First-principles data

PBE+U predicts that tetragonal ordered W0.5Mo0.5O3 (P4mm) has a V/N of 14.4 A^3/atom.